[r²SCAN] LaCo6Ge6 (P6/mmm, #191): calculated density = 8.48 g/cc
[r2SCAN+rVV10] TlSrTaS4 (P21/m) (remark: elastically unstable): calculated density = 5.08 g/cc
[r2SCAN+rVV10] ZnAu2GeTe4 (I-42m, #121): calculated density = 7.32 g/cc
[r²SCAN] CaCuRhO4 (Imma, #74): calculated density = 5.26 g/cc